Simulation summary

Formula & Space group & System & experimental value & Theory & Remark & Result \\
\hline
Mg1 Te2 & Pnnm, No. 58 & - & - & HISS+SOC & - & calculated minimum vertical band gap 1.784 eV \\
Li1 O2 Ta1 & P6$_3$/mmc, No. 194 & - & - & r2SCAN & - & cell length a 2.891 Å; c-axis lattice parameter 10.48 Å; density ρ 9.628 g/cm3; mean nearest-neighbour distance 2.114 Å \\
Al1 Au2 Ba1 Zn1 & I-4m2, No. 119 & - & - & r²SCAN+SOC & - & density of states within about 0.2 eV of the Fermi energy 0.455 states/eV per atom \\
Cu1 Fe1 Pd2 & P4/mmm, No. 123 & +1.5% axial strain in the [001] direction & - & rev-vdW-DF2 & - & density of states within about 0.2 eV of the Fermi energy 0.691 states/eV per atom; average Fermi velocity 4.411 10⁵ m/s; spin polarization around the Fermi energy -50.88 %; maximum site-projected spin moment 2.943 μB; elastic strain energy 0.642 meV atom⁻¹; σ$_{uniaxial}$ (tensile > 0) 1.262 GPa \\
Ba1 Ca1 Cd1 S3 & Cmcm, No. 63 & - & - & PBEsol & - & minimum optical phonon frequency ω$_{min}$ at the Γ point (imaginary modes negative) 38.40 1/cm; direction-averaged optical dielectric constant 5.612; polarization-averaged long-wavelength refractive index 2.369 \\
β-As2Te3 & R-3m & -0.8% biaxial strain in the (0001) plane & unstrained As2Te3 (amorphous): optical gap = 0.83 eV (298 K, Tauc gap) & HSE06+D3(BJ) & - & calculated band gap E$_g$ 0.32 eV \\
NbRuMo4 & P3m1 & - & - & HSE06 & - & cell volume per atom 15.4 Å^3/atom \\
As1 Cu1 Zn1 & P6$_3$mc, No. 186 & under biaxial strain of +1.6% in the (11-20) plane & - & PET-MAD-S 1.6 (machine-learned potential) & - & minimum optical phonon frequency ω$_{min}$ at the Γ point (imaginary modes negative) 33.16 1/cm \\
ordered SrS$_{0.75}$Se$_{0.25}$ & Pm-3m, No. 221 & - & - & r2SCAN & - & ΔH$_f$ -2.43 eV atom⁻¹ \\
Hf3 Nb1 S8 & P-3m1, No. 164 & - & - & r²SCAN+rVV10 & - & minimum optical phonon frequency ω$_{min}$ at the Γ point (imaginary modes negative) 66.54 1/cm \\
Co1 Ni5 & Cmmm, No. 65 & - & - & EAM (force field) & without LO-TO splitting & highest Γ-point phonon frequency 319 1/cm \\
ordered Ga$_{0.75}$Al$_{0.25}$P$_{0.25}$Sb$_{0.75}$ & Amm2, No. 38 & constrained to the Ga$_3$AlPAs$_3$ lattice & - & r2SCAN & - & minimum optical phonon frequency ω$_{min}$ at the Γ point (imaginary modes negative) -34.64 1/cm \\
ordered Ga$_{0.8}$Al$_{0.2}$P$_{0.8}$As$_{0.2}$ & Imm2, No. 44 & - & - & GFN1-xTB (tight binding) & - & elastic Debye temperature θ$_D$ 369.8 K \\
Ag5BrI4 & I4/mmm & - & - & PBEsol & doubtful: two programs disagree under PBEsol & double refraction (n$_e$ − n$_o$) 0.003 \\
Cu1 Ga1 Mg1 Pd1 & F-43m, No. 216 & constrained to the MgPdCuSi lattice & - & LDA & - & density of states within about 0.2 eV of the Fermi energy 0.283 states/eV per atom; average Fermi velocity 11.18 10⁵ m/s \\
MgCdPb2P4 & I-4 & - & - & r2SCAN & - & ΔH$_f$ -0.11 eV atom⁻¹ \\